Simulation summary

## LiCaAlF6 (lithium calcium aluminium fluoride) (P-31m)
PET-MAD-S 1.6+D3(BJ) (machine-learned potential) results
ΔE relative to the P-31c configuration: 334.7 meV per atom